With DD-PBE0 on HSE06 geometries, we obtain for P on Ga's site in zinc-blende GaP (F-43m) (charge +1, spin 1/2, about C3v symmetry, nucleus: P with 4 P at 2.25 to 2.57 Å, part of the defect, 2.57 Å from the atom with the most spin) (remark: the isotropic part lacks core polarization) an isotropic ³¹P hyperfine coupling a of 2250 MHz and an axial ³¹P hyperfine coupling b (A∥ = a + 2b) of 25.1 MHz.